{"compound": "Fe2GeSe4", "space_group": "Pma2", "method": "r2SCAN+rVV10", "total magnetic moment per atom [μB per atom]": 0.00}
{"compound": "Ti6Nb2N", "space_group": "P-3m1", "method": "DFT-r2SCAN", "atomic volume [A^3/atom]": 16.1}
{"compound": "TlLu2AsSe2", "space_group": "P-3m1", "method": "DFT-r2SCAN", "computed bandgap [eV]": 0.62}
{"compound": "Be4CrF11", "space_group": "Pmna", "method": "r2SCAN+U+rVV10", "atomic volume [A^3/atom]": 16.7}
{"compound": "FeMo2O4", "space_group": "C2/m", "method": "r2SCAN+U", "atomic volume [A^3/atom]": 12.3}
{"compound": "Yb2Y3P4", "space_group": "R-3m", "method": "DFT-r2SCAN", "formation enthalpy [eV atom⁻¹]": -1.60}
{"compound": "BaLaCuNiO5", "space_group": "P4/mmm", "method": "DFT-r2SCAN", "density ρ [g/cm³]": 6.80, "E_hull (compound itself excluded from the hull) [meV/atom]": 72, "cohesive energy (E_coh) [eV atom⁻¹]": 5.34, "total DOS at the Fermi energy [per eV per atom]": 0.15}
{"compound": "CrMnP", "space_group": "P-62m", "method": "DFT-r2SCAN", "density ρ [g/cm³]": 5.83, "E_hull (compound itself excluded from the hull) [meV/atom]": -8, "cohesive energy (E_coh) [eV atom⁻¹]": 3.85, "total DOS at the Fermi energy [per eV per atom]": 0.61}
{"compound": "BaBe2As2", "space_group": "I4/mcm", "method": "DFT-HSE06", "computed smallest direct gap [eV]": 1.79}
{"compound": "Pb2Sn3Te5", "space_group": "R-3m", "method": "DFT-r2SCAN", "formation enthalpy [eV atom⁻¹]": -0.35}
{"compound": "Ba3La2Ti3O12", "space_group": "R3", "system": "nonmagnetic calculation", "method": "r2SCAN+U", "density ρ [g/cm³]": 5.58}
{"compound": "Cs2AgNbSe4", "space_group": "Fddd", "method": "DFT-r2SCAN", "formation enthalpy [eV atom⁻¹]": -1.13}